compound, symmetry, theory, E above hull [meV atom⁻¹], E_coh [eV per atom], calculated density [g cm⁻³], DFT+SOC formation energy [eV per atom]
TlTeS3, C2/m, r2SCAN+rVV10, 46, 2.94, 5.55, -0.088